Computed values

tetragonal CsBiZr2O6 [P4/mmm] | DFT (PBE) | E_form: -2.50 eV/atom
monoclinic Cs2I5Br [Cm] | r²SCAN+rVV10 | E_form: -0.94 eV/atom
SrRh2GeSi [I4mm] | phonons alone in PBEsol, at 300 K | electron mean free path at room temperature: 14.1 nm
rhombohedral Hf2C [R-3m] | DFT (PBEsol) | line resistivity at 8 nm linewidth and 300 K (square cross-section): 35.3 μΩ cm
tetragonal Rb2CuF6 [I4/mmm] | DFT (r2SCAN) | mean atomic volume: 16.7 Å³ per atom
orthorhombic MgAgAl [Amm2] | DFT (r2SCAN) | magnetic moment per atom: 0.00 μB per atom
hexagonal Na2Ba2Pt [P63/mmc], spin polarization neglected | r²SCAN+rVV10 | E_form: -0.28 eV/atom
orthorhombic Y2B3H [Cmcm] | DFT (r2SCAN) | calculated band gap Eg: 0.00 eV
monoclinic Hg7Br4 [C2/m] | hybrid DFT (HSE06) | calculated band gap Eg: 1.05 eV
monoclinic K2WO4 [C2/m] | r²SCAN+rVV10 | magnetic moment per atom: 0.00 μB per atom
tetragonal BaSnTeS [P4/nmm] | r²SCAN+rVV10 | calculated band gap Eg: 0.80 eV
tetragonal LuBiTe [P4/nmm] | r²SCAN, from the optical spectrum | conduction-electron plasma energy: 4.72 eV
monoclinic CsPd2As2 [C2/m] | DFT (PBEsol) | e-ph-limited resistivity at room temperature, minimised over current direction: 26.45 μΩ cm | ratio of the resistivity along the least conductive direction to that along the most conductive: 19.15 | electron-phonon resistivity at 77 K in the Ziman approximation: 8.79 μΩ cm | temperature coefficient of the phonon-limited resistivity at room temperature: 0.35 % per K | Drude transport lifetime τtr at room temperature: 10.3 fs | ħω_p (PBEsol): 3.22 eV
hexagonal HgMo3Te2Se4 [P-6m2] | HSE06 with spin-orbit coupling | calculated band gap Eg: 1.02 eV
antiperovskite Na3HSe | DFT (r2SCAN) | conduction-band effective mass: 0.35 m0
antiperovskite Ba3SnO [Pm-3m] | DFT (r2SCAN) | crystal density: 5.55 g/cm³ | E_hull (compound itself excluded from the hull): -58 meV/atom | crystal binding energy relative to isolated atoms: 4.07 eV/atom | density of states at the Fermi level: 0.02 per eV per atom